DFT results

Langmuir–Hinshelwood step Ni(tmeda)Cl2* + Al(C2H5)2* → Ni(tmeda)Cl* + Al(C2H5)2Cl* on Al-terminated Ni2Al3(10-11), tmeda: tetramethylethylenediamine by rev-vdW-DF2 → Ni-Cl distance in the transition state (breaking bond) 3.27 Å, Cl-Al distance in the transition state (forming bond) 3.54 Å, magnitude of the transition state's imaginary frequency (rigid slab) 23 cm-1, net Bader charge on the adsorbate in the transition state -3.02 e, zero-point correction to the forward barrier 0.01 eV
dissociation of adsorbed NiCl2 into adsorbed NiCl and Cl on the H-covered, Si-terminated NiSi2(111) surface (7.8 H nm⁻²), lateral cell area: 1.15 nm² by rev-vdW-DF2 (remark: the layer rearranges into a higher form than its reference, and a lower one may exist) → Ni-Cl distance in the transition state (breaking bond) 3.65 Å, magnitude of the transition state's imaginary frequency (rigid slab) 34 cm-1, net Bader charge on the adsorbate in the transition state -1.30 e, zero-point correction to the forward barrier 0.00 eV